Simulation summary

## Ta2N [P-31m], Cr substituting for Ta, 1 in 18
DFT-PBEsol results
substitution energy: 1.37 eV

## Mo6ZrP4 [P-6m2, No. 187]
AM05 results
density of states within about 0.4 eV of the Fermi level: 0.688 states/eV per atom

## Al4PAsSb2 [P3m1, No. 156]
DFT-HSE06 results
lattice constant a: 4.141 Å
lattice constant c: 13.66 Å
density: 3.744 g/cm³
mean distance to the nearest neighbour: 2.498 Å
shortest distance between two atoms: 2.386 Å

## Ti15RhAl8C8 [P3m1]
DFT-r2SCAN results
density of states within about 0.4 eV of the Fermi level: 0.448 states/eV per atom